Computed values

DFT (r2SCAN) predicts that Fe3NiB2 (No. 63) ((001) in-plane biaxial strain of +2%, no out-of-plane cell relaxation) has a net magnetic moment of 1.23 μB per atom.